DFT results

DFT-HSE06 run on interstitial H defect in the near-interface region of a SiO2/4H-SiC(11-20) stack, 0.1 Å from interface 1 in a-SiO2, bonded to 1 C for q = +1 and to 2 Si for q = -1 (remark: one site in one model; this method missed its lab check) finished: ε(+1/0) − E_VBM, 4H-SiC = 2.01 eV, E_CBM − ε(+1/0) in 4H-SiC = 1.13 eV, Et − Ev (+1/0), a-SiO2 = 4.41 eV, conduction band minimum of amorphous SiO2 minus the (+1/0) charge transition level = 3.06 eV